formula; symmetry; theory; result
AgAuV2S4; #164; DFT (r2SCAN); E_f -0.82 eV atom⁻¹
IrIn3F; #65; r²SCAN+rVV10; maximum ρλ over the transport axes 23.3 ×10⁻¹⁶ Ω m²